formula, case, functional, remark, Al-O bond length (min) [Å], longest Al–O bond length [Å], length of the Al-F bond to the adsorbed species [Å]
"bare, unpassivated (0001) surface of the α polymorph of Al2O3", "surface Al atom (bonded to 3 O, and to F of the adsorbate; 0.7 Å above the adsorbate-free surface's top heavy atom) beside reacted NF3 (split into NO (with O from the slab, with no bond to the surface) and 3 × F (on Al)), coverage = 0.73/nm2", r2SCAN+rVV10, other products may be lower, 1.71, 1.88, 1.65